DD-r2SCANH with spin-orbit coupling run on ordered ZnTe0.5Se0.5 [R3m] finished: excess of the least direct gap over the band gap by DD-r2SCANH = 0.00 eV
DD-r2SCANH with spin-orbit coupling run on Sr2LaBiO6 [P21/c] finished: excess of the least direct gap over the band gap by DD-r2SCANH = 0.47 eV